Computed values

Within r2SCAN meta-GGA, β-BaP2O6 is found to have an electrons per atom (filled shells, Ba 5p) of 6.0, a band centre from the valence band top (filled shells, Ba 5p) of -9.87 eV, an electrons per atom (filled shells, P 3p) of 1.2, a band centre from the valence band top (filled shells, P 3p) of -5.47 eV, an electrons per atom (filled shells, O 2p) of 5.1 and a band centre from the valence band top (filled shells, O 2p) of -2.75 eV.